HfVO4 (001) surface in P21/c, No. 14, 14.6 Å thick; HISS (remark: doubtful: it includes the strain energy of another functional's geometry); surface energy per unit area 1.3 J m⁻²
CsO3Br (11-20) surface in R3m, No. 160, 12.9 Å thick; MACE-MPA-0 (machine-learned potential); surface energy per unit area 0.2 J m⁻²
Ti8C3N2 in C2/m, (110) surface, 5.1 Å film; GAM (remark: doubtful: it includes the strain energy of another functional's geometry); surface energy per unit area 2.3 J m⁻²
HfZrCS in R3m, (11-20) surface, 8.4 Å film; r²SCAN; surface energy per unit area 2.4 J m⁻²
YAgSe2 (100) surface in P-421m, No. 113, 16.6 Å thick; r²SCAN+rVV10 (remark: doubtful: it includes the strain energy of another functional's geometry); surface energy per unit area 0.7 J m⁻²
InGa4Bi (11-20) surface in P6/mmm, No. 191, 11.8 Å thick; GGA-PBEsol; surface energy per unit area 0.5 J m⁻²
Zr2Ni4GaSb (10-10) surface in P-3m1, No. 164, 3.6 Å thick; MACE-MPA-0 (machine-learned potential); surface energy per unit area 2.2 J m⁻²
Zr3CoGe2 in Pnma, (100) surface, 10.6 Å film; vdW-DF-cx (remark: doubtful: it includes the strain energy of another functional's geometry); surface energy per unit area 1.9 J m⁻²
CdIn4As4Se (11-20) surface in R3m, No. 160, 4.3 Å thick; SOGGA; surface energy per unit area 0.4 J m⁻²
Sc3AuIn2 in P4/mmm, (110) surface, 9.4 Å film; PET-MAD-S 1.6 (machine-learned potential); surface energy per unit area 1.1 J m⁻²
TiPdZn2 (110) surface in F-43m, No. 216, 10.8 Å thick; r²SCAN; surface energy per unit area 1.6 J m⁻²
NaLaSe2 (11-20) surface in R-3m, No. 166, 13.0 Å thick; GGA-PBEsol; surface energy per unit area 0.7 J m⁻²
InMnVF6 in P312, (11-20) surface, 8.2 Å film; PBEsol+U (remark: doubtful: it includes the strain energy of another functional's geometry); surface energy per unit area 0.4 J m⁻²
Cu6Zn in R-3, (10-11) surface, 4.2 Å film; GGA-PBEsol; surface energy per unit area 2.0 J m⁻²
Zr8Cu in I4/mmm, (001) surface, 4.2 Å film; GGA-PBEsol; surface energy per unit area 1.5 J m⁻²
Cs2CrF6 (110) surface in Fm-3m, No. 225, 6.3 Å thick; r²SCAN (remark: doubtful: the reference from which the result counts may be unsound); surface energy per unit area 0.1 J m⁻²
Pr2NBi in P4/nmm, (100) surface, 4.6 Å film; MACE-MPA-0 (machine-learned potential); surface energy per unit area 0.7 J m⁻²
PdCo2NiGe2 (11-20) surface in P3m1, No. 156, 4.0 Å thick; HISS (remark: doubtful: it includes the strain energy of another functional's geometry); surface energy per unit area 0.9 J m⁻²
MgPd2Ag6 (100) surface in C2/m, No. 12, 11.5 Å thick; r²SCAN+rVV10 (remark: doubtful: it includes the strain energy of another functional's geometry); surface energy per unit area 1.4 J m⁻²
Mn2IrN (11-20) surface in P-6m2, No. 187, 9.2 Å thick; HSE (remark: doubtful: it includes the strain energy of another functional's geometry); surface energy per unit area -2.1 J m⁻²
ordered InP0.25As0.75 (100) surface in Pmn21, No. 31, 8.5 Å thick; r²SCAN+D3(BJ)-ATM+SOC (remark: doubtful: it includes the strain energy of another functional's geometry); surface energy per unit area 0.7 J m⁻²
MoRu2Ni2 (110) surface in I4mm, No. 107, 7.4 Å thick; SevenNet-0 (machine-learned potential); surface energy per unit area 2.5 J m⁻²
Nb6Mo5Ge (001) surface in Immm, No. 71, 20.3 Å thick; HSE03 (remark: doubtful: it includes the strain energy of another functional's geometry); surface energy per unit area 3.0 J m⁻²
ordered In0.2Al0.8P (100) surface in I-4, No. 82, 4.4 Å thick; r²SCAN+D3(BJ)-ATM; surface energy per unit area 1.4 J m⁻²